Simulation summary

Formula & Space group & System & Functional & Theoretical band gap Eg [eV] & observed \\
\hline
hexagonal Li3Sb & P63/mmc & - & HSE06@PBE & 0.99 & band gap 1.0 eV (α, Na3As type, thermal gap, approximate) \\
sinoite (Si2N2O) & - & under biaxial strain of +1.2% in the (010) plane & DFT-PBE & 4.84 & - \\